crystal & space group & case & functional & vacancy formation energy of the most electronegative element [eV] & total magnetic moment change ΔM upon vacancy formation [Bohr magnetons] \\
\hline
Tl$_2$HfS$_3$ & P2$_1$/m, no. 11 & neutral S vacancy & DFT (r2SCAN) & 2.86 & 0.00 \\